First-principles data

We ran r²SCAN on HSE06 geometries on the B(Ga)–N(i) pair in alpha-GaN (charge +2, spin 1/2, about Cs symmetry, nucleus: Ga with 4 N at 1.91 to 2.00 Å, 2.78 Å from the atom with the most spin, mean of 4 alike) and found that its ⁶⁹Ga quadrupolar coupling constant CQ is 30.6 MHz and its atomic spin population (Voronoi partitioning) is 0.022 electrons.
When the V(Zn)–V(Zn) pair in InGaZnO4 (P2/m, monoclinic) (Ga and Zn ordered in rows, charge -1, spin 1/2, about C1 symmetry, nucleus: Ga with 5 O at 1.88 to 2.06 Å, 2.89 Å from the atom with the most spin) is calculated with r²SCAN on HSE06 geometries, the ⁶⁹Ga quadrupolar coupling constant CQ is 24.0 MHz and the atomic spin population (Voronoi partitioning) is -0.002 electrons.
When the As(O) defect in monoclinic Ga2O3 (charge +2, spin 1/2, on the O site with 3 Ga at a mean 1.91 Å, about C1 symmetry, nucleus: Ga with 4 O at 1.82 to 1.89 Å, 3.06 Å from the atom with the most spin) is calculated with DD-PBE0 on HSE06 geometries (remark: this charge is never the stable one), the ⁶⁹Ga quadrupolar coupling constant CQ is 15.1 MHz and the atomic spin population (Voronoi partitioning) is 0.004 electrons.